Computed values

* Ca2TiSnPN3 (space group Pm): HSE06 shortest bond length from Ca to its first coordination sphere 2.400 angstrom, longest Ca–neighbour distance in the first coordination sphere 2.801 angstrom
* Ca2V3O8 (space group C2/m): HSE06 shortest bond length from Ca to its first coordination sphere 2.305 angstrom, longest Ca–neighbour distance in the first coordination sphere 2.423 angstrom